DFT results

With DFT (r2SCAN), we obtain for Hf2Sb3Te (Cm, monoclinic) a bulk elastic modulus of 81 GPa. Calculations on PbGeO4 (I4_1/a, tetragonal) with r2SCAN+rVV10 yield an E_f of -1.41 eV per atom. Calculations on a (111)-oriented AgLa2Si3 surface (Fmmm, orthorhombic) with RPBE yield a *NH adsorption energy ΔE from RPBE of -0.61 eV, a *NH2 adsorption energy ΔE from RPBE of -0.40 eV and an E_ads(NH) − E_ads(NH2) (RPBE) of -0.21 eV. Calculations on Rh4Fe (I4/m, tetragonal) with DFT (r2SCAN) yield a highest magnetic moment on any atom of 3.34 Bohr magnetons, a saturation magnetization of 0.00 T, a Fermi-level spin polarization magnitude of 0.00 % and a lowest energy among non-FM spin configurations, referenced to FM of -44 meV per magnetic atom. Calculations on a (001)-oriented Zn3Cu2Ca3 surface (Cmcm, orthorhombic) with DFT (r2SCAN) yield an E_surf of 0.75 J m-2. Calculations on Zn3Mg4Li2 (P-3m1, trigonal) with DFT (r2SCAN) yield a mean E_vac for a set of vacancies of 0.08 eV. Calculations on the (010) surface of Sc2SiS (Cmcm) with the study of adsorption in HSE06 (starting from r2SCAN's structures) yield an E_ads(H) from HSE06 of 0.44 eV. With DFT (r2SCAN), we obtain for CuPtBa2 (R3m, rhombohedral) a net magnetic moment μ of 0.00 μ_B/atom.